First-principles data

- Au (gold), film with its surfaces parallel to the (111) planes, ~9 Å thick, outermost Au replaced by Mo: DFT (PBE) WF 5.08 eV
- orthorhombic ordered Ta0.5Nb0.5N (space group Pmm2), point defect C_N (next to 4 Nb and 2 Ta), with 25% carbon: DFT (PBEsol) density of states within about 0.4 eV of the Fermi energy 0.329 states/eV per atom